DFT results

crystal & space group & functional & G-modulus [GPa] & tensile modulus [GPa] \\
\hline
CrFe2MnO6 & P1, #1 & r2SCAN+U & 89 & 235 \\